Computed values

Task: estimate the Boltzmann equation in PET-MAD, on a structure that the potential relaxed and DFT didn't result for K3Ba2Bi3 [I4cm, No. 108] (temperature: 300).
Answer: average phonon thermal conductivity at room temperature from Boltzmann transport with an ML potential 0.55 W m⁻¹ K⁻¹, lattice thermal conductivity along the most conductive direction at room temperature from the Boltzmann transport equation with a machine-learned potential 0.63 W m⁻¹ K⁻¹, lattice thermal conductivity along the least conductive direction at room temperature (BTE, machine-learned potential) 0.39 W m⁻¹ K⁻¹, κ_L anisotropy (max/min) at room temperature from the phonon BTE with an ML potential 1.60, mean phonon thermal conductivity κ_ph at room temperature for isotopically pure material (Boltzmann transport, machine-learned force field) 0.55 W m⁻¹ K⁻¹ and average fractional linewidth Γ/ω at room temperature from the phonon BTE with an ML potential 3.9 %

Task: estimate the Boltzmann equation in PET-OMAD (on a structure that the potential relaxed and DFT didn't) result for NaZnP [P-6m2, No. 187] (temperature: 300).
Answer: average phonon thermal conductivity at room temperature from Boltzmann transport with an ML potential 3.20 W m⁻¹ K⁻¹, lattice thermal conductivity along the most conductive direction at room temperature from the Boltzmann transport equation with a machine-learned potential 4.10 W m⁻¹ K⁻¹, lattice thermal conductivity along the least conductive direction at room temperature (BTE, machine-learned potential) 1.40 W m⁻¹ K⁻¹, κ_L anisotropy (max/min) at room temperature from the phonon BTE with an ML potential 2.86, mean phonon thermal conductivity κ_ph at room temperature for isotopically pure material (Boltzmann transport, machine-learned force field) 3.20 W m⁻¹ K⁻¹ and average fractional linewidth Γ/ω at room temperature from the phonon BTE with an ML potential 3.3 %

Q: What does Boltzmann equation in PET-MAD, on a structure that the potential relaxed and DFT didn't give for NbOBr2 [C2] (temperature: 300)?
A: The average phonon thermal conductivity at room temperature from Boltzmann transport with an ML potential is 8.62 W m⁻¹ K⁻¹, the mean phonon thermal conductivity κ_ph at room temperature for isotopically pure material (Boltzmann transport, machine-learned force field) is 8.68 W m⁻¹ K⁻¹, the average fractional linewidth Γ/ω at room temperature from the phonon BTE with an ML potential is 1.8 %, the κ_C/(κ_P + κ_C) at room temperature (phonon BTE, ML potential) is 2 %, the proportion of heat-carrying phonon scattering due to 4-phonon interactions at room temperature (Peierls-Boltzmann equation, machine-learning force field) is 13 % and the phonon mean free path at 50% cumulative lattice thermal conductivity at room temperature (BTE, machine-learning potential) is 38.5 nm.

When LiYF4 (I41/a) is measured, the thermal conductivity is 6 W/(m K) (single crystal).
Task: estimate the Boltzmann equation in PET-MAD, on a structure that the potential relaxed and DFT didn't result for LiYF4 [I41/a] (temperature: 300).
Answer: average phonon thermal conductivity at room temperature from Boltzmann transport with an ML potential 5.62 W m⁻¹ K⁻¹, lattice thermal conductivity along the most conductive direction at room temperature from the Boltzmann transport equation with a machine-learned potential 6.48 W m⁻¹ K⁻¹, lattice thermal conductivity along the least conductive direction at room temperature (BTE, machine-learned potential) 5.20 W m⁻¹ K⁻¹, κ_L anisotropy (max/min) at room temperature from the phonon BTE with an ML potential 1.25, mean phonon thermal conductivity κ_ph at room temperature for isotopically pure material (Boltzmann transport, machine-learned force field) 5.64 W m⁻¹ K⁻¹ and average fractional linewidth Γ/ω at room temperature from the phonon BTE with an ML potential 2.1 %

Q: What does Boltzmann equation in PET-MAD, on a structure that the potential relaxed and DFT didn't give for In6WO12 [R-3] (temperature: 300)?
A: The average phonon thermal conductivity at room temperature from Boltzmann transport with an ML potential is 2.95 W m⁻¹ K⁻¹, the lattice thermal conductivity along the most conductive direction at room temperature from the Boltzmann transport equation with a machine-learned potential is 3.89 W m⁻¹ K⁻¹, the lattice thermal conductivity along the least conductive direction at room temperature (BTE, machine-learned potential) is 2.48 W m⁻¹ K⁻¹, the κ_L anisotropy (max/min) at room temperature from the phonon BTE with an ML potential is 1.57, the mean phonon thermal conductivity κ_ph at room temperature for isotopically pure material (Boltzmann transport, machine-learned force field) is 2.95 W m⁻¹ K⁻¹ and the average fractional linewidth Γ/ω at room temperature from the phonon BTE with an ML potential is 4.0 %.

Task: estimate the Boltzmann equation in PET-OMAD, on a structure that the potential relaxed and DFT didn't result for PbSc2S4 [Pnma, No. 62] (temperature: 300).
Answer: average phonon thermal conductivity at room temperature from Boltzmann transport with an ML potential 1.10 W m⁻¹ K⁻¹, lattice thermal conductivity along the most conductive direction at room temperature from the Boltzmann transport equation with a machine-learned potential 1.77 W m⁻¹ K⁻¹, lattice thermal conductivity along the least conductive direction at room temperature (BTE, machine-learned potential) 0.75 W m⁻¹ K⁻¹, κ_L anisotropy (max/min) at room temperature from the phonon BTE with an ML potential 2.38, mean phonon thermal conductivity κ_ph at room temperature for isotopically pure material (Boltzmann transport, machine-learned force field) 1.10 W m⁻¹ K⁻¹ and average fractional linewidth Γ/ω at room temperature from the phonon BTE with an ML potential 4.4 %

Task: estimate the Boltzmann equation in PET-MAD, on a structure that the potential relaxed and DFT didn't result for KNbO2 [P63/mmc, No. 194] (temperature: 300).
Answer: average phonon thermal conductivity at room temperature from Boltzmann transport with an ML potential 28.77 W m⁻¹ K⁻¹, lattice thermal conductivity along the most conductive direction at room temperature from the Boltzmann transport equation with a machine-learned potential 38.45 W m⁻¹ K⁻¹, lattice thermal conductivity along the least conductive direction at room temperature (BTE, machine-learned potential) 9.42 W m⁻¹ K⁻¹, κ_L anisotropy (max/min) at room temperature from the phonon BTE with an ML potential 4.08, mean phonon thermal conductivity κ_ph at room temperature for isotopically pure material (Boltzmann transport, machine-learned force field) 29.48 W m⁻¹ K⁻¹ and average fractional linewidth Γ/ω at room temperature from the phonon BTE with an ML potential 0.5 %

Q: What does Boltzmann equation in PET-MAD, on a structure that the potential relaxed and DFT didn't give for NaBeP [P63/mmc, No. 194] (temperature: 300)?
A: The average phonon thermal conductivity at room temperature from Boltzmann transport with an ML potential is 17.44 W m⁻¹ K⁻¹, the lattice thermal conductivity along the most conductive direction at room temperature from the Boltzmann transport equation with a machine-learned potential is 23.20 W m⁻¹ K⁻¹, the lattice thermal conductivity along the least conductive direction at room temperature (BTE, machine-learned potential) is 5.92 W m⁻¹ K⁻¹, the κ_L anisotropy (max/min) at room temperature from the phonon BTE with an ML potential is 3.92, the mean phonon thermal conductivity κ_ph at room temperature for isotopically pure material (Boltzmann transport, machine-learned force field) is 17.44 W m⁻¹ K⁻¹ and the average fractional linewidth Γ/ω at room temperature from the phonon BTE with an ML potential is 0.9 %.

Q: What does Boltzmann equation in PET-MAD (on a structure that the potential relaxed and DFT didn't) give for CaZn2N2 [P-3m1, No. 164] (temperature: 300, grain: 50)?
A: The average phonon thermal conductivity at room temperature from Boltzmann transport with an ML potential is 9.70 W m⁻¹ K⁻¹, the lattice thermal conductivity along the most conductive direction at room temperature from the Boltzmann transport equation with a machine-learned potential is 10.40 W m⁻¹ K⁻¹, the lattice thermal conductivity along the least conductive direction at room temperature (BTE, machine-learned potential) is 8.40 W m⁻¹ K⁻¹, the κ_L anisotropy (max/min) at room temperature from the phonon BTE with an ML potential is 1.24, the mean phonon thermal conductivity κ_ph at room temperature for isotopically pure material (Boltzmann transport, machine-learned force field) is 10.00 W m⁻¹ K⁻¹ and the average fractional linewidth Γ/ω at room temperature from the phonon BTE with an ML potential is 2.6 %.

Task: estimate the Boltzmann equation in PET-MAD, on a structure that the potential relaxed and DFT didn't result for PbLa2O5 [Imm2, No. 44] (temperature: 300).
Answer: average phonon thermal conductivity at room temperature from Boltzmann transport with an ML potential 3.87 W m⁻¹ K⁻¹, lattice thermal conductivity along the most conductive direction at room temperature from the Boltzmann transport equation with a machine-learned potential 4.66 W m⁻¹ K⁻¹, lattice thermal conductivity along the least conductive direction at room temperature (BTE, machine-learned potential) 3.40 W m⁻¹ K⁻¹, κ_L anisotropy (max/min) at room temperature from the phonon BTE with an ML potential 1.37, mean phonon thermal conductivity κ_ph at room temperature for isotopically pure material (Boltzmann transport, machine-learned force field) 3.88 W m⁻¹ K⁻¹ and average fractional linewidth Γ/ω at room temperature from the phonon BTE with an ML potential 3.9 %

Task: estimate the Boltzmann equation in PET-OMAD (on a structure that the potential relaxed and DFT didn't) result for PtGeSe [Pca21] (temperature: 300).
Answer: average phonon thermal conductivity at room temperature from Boltzmann transport with an ML potential 17.30 W m⁻¹ K⁻¹, lattice thermal conductivity along the most conductive direction at room temperature from the Boltzmann transport equation with a machine-learned potential 18.20 W m⁻¹ K⁻¹, lattice thermal conductivity along the least conductive direction at room temperature (BTE, machine-learned potential) 15.8 W m⁻¹ K⁻¹, κ_L anisotropy (max/min) at room temperature from the phonon BTE with an ML potential 1.15, mean phonon thermal conductivity κ_ph at room temperature for isotopically pure material (Boltzmann transport, machine-learned force field) 17.80 W m⁻¹ K⁻¹ and average fractional linewidth Γ/ω at room temperature from the phonon BTE with an ML potential 0.4 %

Task: estimate the Boltzmann equation in PET-MAD, on a structure that the potential relaxed and DFT didn't result for LiTl2CoF6 [P-3m1, No. 164] (temperature: 300).
Answer: average phonon thermal conductivity at room temperature from Boltzmann transport with an ML potential 0.77 W m⁻¹ K⁻¹, lattice thermal conductivity along the most conductive direction at room temperature from the Boltzmann transport equation with a machine-learned potential 1.29 W m⁻¹ K⁻¹, lattice thermal conductivity along the least conductive direction at room temperature (BTE, machine-learned potential) 0.52 W m⁻¹ K⁻¹, κ_L anisotropy (max/min) at room temperature from the phonon BTE with an ML potential 2.48, mean phonon thermal conductivity κ_ph at room temperature for isotopically pure material (Boltzmann transport, machine-learned force field) 0.78 W m⁻¹ K⁻¹ and average fractional linewidth Γ/ω at room temperature from the phonon BTE with an ML potential 7.8 %

Q: What does Boltzmann equation in PET-MAD, on a structure that the potential relaxed and DFT didn't give for NbO2Br [Pnma, No. 62] (temperature: 300)?
A: The average phonon thermal conductivity at room temperature from Boltzmann transport with an ML potential is 6.43 W m⁻¹ K⁻¹, the lattice thermal conductivity along the most conductive direction at room temperature from the Boltzmann transport equation with a machine-learned potential is 10.04 W m⁻¹ K⁻¹, the lattice thermal conductivity along the least conductive direction at room temperature (BTE, machine-learned potential) is 1.42 W m⁻¹ K⁻¹, the κ_L anisotropy (max/min) at room temperature from the phonon BTE with an ML potential is 7.06, the mean phonon thermal conductivity κ_ph at room temperature for isotopically pure material (Boltzmann transport, machine-learned force field) is 6.47 W m⁻¹ K⁻¹ and the average fractional linewidth Γ/ω at room temperature from the phonon BTE with an ML potential is 2.3 %.

Q: What does Boltzmann equation in PET-OMAD, on a structure that the potential relaxed and DFT didn't give for BeAuScS3 [P-3m1, No. 164] (temperature: 300)?
A: The average phonon thermal conductivity at room temperature from Boltzmann transport with an ML potential is 5.21 W m⁻¹ K⁻¹, the lattice thermal conductivity along the most conductive direction at room temperature from the Boltzmann transport equation with a machine-learned potential is 6.70 W m⁻¹ K⁻¹, the lattice thermal conductivity along the least conductive direction at room temperature (BTE, machine-learned potential) is 2.23 W m⁻¹ K⁻¹, the κ_L anisotropy (max/min) at room temperature from the phonon BTE with an ML potential is 3.01, the mean phonon thermal conductivity κ_ph at room temperature for isotopically pure material (Boltzmann transport, machine-learned force field) is 5.27 W m⁻¹ K⁻¹ and the average fractional linewidth Γ/ω at room temperature from the phonon BTE with an ML potential is 3.6 %.

Q: What does Boltzmann equation in PET-OMat (on a structure that the potential relaxed and DFT didn't) give for AcZnAsO [P4/nmm, No. 129] (temperature: 300)?
A: The average phonon thermal conductivity at room temperature from Boltzmann transport with an ML potential is 4.70 W m⁻¹ K⁻¹, the lattice thermal conductivity along the most conductive direction at room temperature from the Boltzmann transport equation with a machine-learned potential is 6.30 W m⁻¹ K⁻¹, the lattice thermal conductivity along the least conductive direction at room temperature (BTE, machine-learned potential) is 1.50 W m⁻¹ K⁻¹, the κ_L anisotropy (max/min) at room temperature from the phonon BTE with an ML potential is 4.07, the mean phonon thermal conductivity κ_ph at room temperature for isotopically pure material (Boltzmann transport, machine-learned force field) is 4.70 W m⁻¹ K⁻¹ and the average fractional linewidth Γ/ω at room temperature from the phonon BTE with an ML potential is 2.1 %.

Task: estimate the Boltzmann equation in PET-OMat (on a structure that the potential relaxed and DFT didn't) result for TaVFe2Sb2 [P-4m2] (temperature: 300).
Answer: average phonon thermal conductivity at room temperature from Boltzmann transport with an ML potential 12.70 W m⁻¹ K⁻¹, lattice thermal conductivity along the most conductive direction at room temperature from the Boltzmann transport equation with a machine-learned potential 15.10 W m⁻¹ K⁻¹, lattice thermal conductivity along the least conductive direction at room temperature (BTE, machine-learned potential) 7.90 W m⁻¹ K⁻¹, κ_L anisotropy (max/min) at room temperature from the phonon BTE with an ML potential 1.92, mean phonon thermal conductivity κ_ph at room temperature for isotopically pure material (Boltzmann transport, machine-learned force field) 12.80 W m⁻¹ K⁻¹ and average fractional linewidth Γ/ω at room temperature from the phonon BTE with an ML potential 0.6 %